[DFT-PBEsol] Pca2₁ ZrO2 with an uncompensated oxygen-vacancy concentration of 3.12% of the O sublattice, (111) film, 0% biaxial strain, Zr32O62 supercell, uniform polarization reversal via the tetragonal phase (remark: the same calculation in r2SCAN+rVV10 missed its lab check; real films switch at far lower fields): intrinsic Ec from the steepest slope of the path (forward) = 11.4 MV/cm, intrinsic coercive field from max. dE/dP along the path, backward switching = 11.4 MV/cm
[DFT-r2SCAN] wurtzite Al0.75Sc0.25N with Zr on 6.25% of the cation sites and compensating vacancies on 2.08% of the cation sites, (0001) film at +2% biaxial strain, one quasi-random Al32Sc12Zr3N48 cell, uniform polarization reversal through the layered hexagonal structure (remark: the same calculation in r2SCAN+rVV10 missed its lab check; real films switch at far lower fields): intrinsic Ec from the steepest slope of the path (forward) = 13.8 MV/cm, intrinsic coercive field from max. dE/dP along the path, backward switching = 13.0 MV/cm
[DFT-r2SCAN] Pca2₁ Hf0.5Zr0.5O2 with 3.12% Zn on cation sites, compensated by vacancies on 1.56% of O sites, (001) film, 0% biaxial strain, Zr16Hf15ZnO63 SQS cell, homogeneous polarization switching via the tetragonal phase (remark: the same calculation in r2SCAN+rVV10 missed its lab check; real films switch at far lower fields): intrinsic Ec from the steepest slope of the path (forward) = 11.3 MV/cm, intrinsic coercive field from max. dE/dP along the path, backward switching = 10.2 MV/cm
[DFT-PBEsol] polar orthorhombic (Pca21) HfO2 with Gd on 12.5% of the cation sites and F on 6.25% of the anion sites, stress-free, one quasi-random Hf28Gd4O60F4 cell, uniform polarization reversal with the polar and spacer layers swapping roles (remark: the same calculation in r2SCAN+rVV10 missed its lab check; another path to the same state is lower; real films switch at far lower fields): intrinsic Ec from the steepest slope of the path (forward) = 18.7 MV/cm, intrinsic coercive field from max. dE/dP along the path, backward switching = 8.0 MV/cm
[DFT-r2SCAN] anion-doped polar o-Hf0.5Zr0.5O2 with 3.12% of the anion sites occupied by N and 1.56% of the O sites vacant as charge compensation, (001)-oriented film at 0% epitaxial strain, biaxial, one Hf16Zr16O61N2 special quasirandom structure, uniform switching through the Pbcm phase, oxygen ions passing through the cation planes (remark: the same calculation in r2SCAN+rVV10 missed its lab check; real films switch at far lower fields): intrinsic Ec from the steepest slope of the path (forward) = 18.3 MV/cm, intrinsic coercive field from max. dE/dP along the path, backward switching = 17.4 MV/cm
[r2SCAN+rVV10] Hf0.5Zr0.5O2 (polar orthorhombic, No. 29) doped with Sc on 6.25% of cation sites and Cl on 3.12% of anion sites, σ = 0, one Hf15Zr15Sc2O62Cl2 SQS supercell, coherent polarization reversal with polar/spacer layer exchange (remark: this method missed its lab check; real films switch at far lower fields): intrinsic Ec from the steepest slope of the path (forward) = 13.0 MV/cm, intrinsic coercive field from max. dE/dP along the path, backward switching = 4.2 MV/cm
[DFT-r2SCAN] Pca2₁ Hf0.5Zr0.5O2 with an uncompensated oxygen-vacancy concentration of 3.12% of the O sublattice, (111) film, 0% biaxial strain, Hf16Zr16O62 SQS cell, homogeneous polarization switching with polar and spacer layers interchanged (remark: the same calculation in r2SCAN+rVV10 missed its lab check; real films switch at far lower fields): intrinsic Ec from the steepest slope of the path (forward) = 14.7 MV/cm, intrinsic coercive field from max. dE/dP along the path, backward switching = 11.1 MV/cm
[DFT-PBEsol] Mg and Zr co-doped wurtzite AlN (8.33% and 8.33% of cation sites, respectively), (0001) epitaxial film, biaxial strain of -3%, alloy modelled by one Al40Mg4Zr4N48 SQS, spatially uniform P reversal passing through hexagonal BN-like layers (remark: the same calculation in r2SCAN+rVV10 missed its lab check; real films switch at far lower fields): intrinsic Ec from the steepest slope of the path (forward) = 40.8 MV/cm, intrinsic coercive field from max. dE/dP along the path, backward switching = 40.3 MV/cm
[DFT-r2SCAN] Pca2₁ Hf0.25Zr0.75O2 with 6.25% Sc on cation sites, compensated by vacancies on 1.56% of O sites, σ = 0, one Zr23Hf7Sc2O63 SQS supercell, coherent polarization reversal with polar/spacer layer exchange (remark: the same calculation in r2SCAN+rVV10 missed its lab check; real films switch at far lower fields): intrinsic Ec from the steepest slope of the path (forward) = 9.7 MV/cm, intrinsic coercive field from max. dE/dP along the path, backward switching = 8.7 MV/cm
[r2SCAN+rVV10] polar orthorhombic (Pca21) ZrO2 with In on 6.25% of the cation sites and compensating vacancies on 1.56% of the O sites, (001) film at +2% biaxial strain, one quasi-random Zr30In2O63 cell, uniform polarization reversal with the polar and spacer layers swapping roles (remark: this method missed its lab check; the path passes a structure below both polar states; real films switch at far lower fields): intrinsic Ec from the steepest slope of the path (forward) = 23.5 MV/cm, intrinsic coercive field from max. dE/dP along the path, backward switching = 19.9 MV/cm
[r2SCAN+rVV10] Ca-doped wurtzite ZnS with Ca on 33.3% of cation sites, stress-free, one Zn32Ca16S48 SQS, homogeneous ferroelectric reversal along the path through the layered-hexagonal nonpolar reference (remark: this method missed its lab check; real films switch at far lower fields): intrinsic Ec from the steepest slope of the path (forward) = 18.3 MV/cm, intrinsic coercive field from max. dE/dP along the path, backward switching = 17.7 MV/cm
[DFT-PBEsol] Sr and Sn co-doped wurtzite GaN (4.17% and 4.17% of cation sites, respectively), stress-free, one Ga44Sr2Sn2N48 SQS, homogeneous ferroelectric reversal along the path through the layered-hexagonal nonpolar reference (remark: the same calculation in r2SCAN+rVV10 missed its lab check; real films switch at far lower fields): intrinsic Ec from the steepest slope of the path (forward) = 37.6 MV/cm, intrinsic coercive field from max. dE/dP along the path, backward switching = 37.3 MV/cm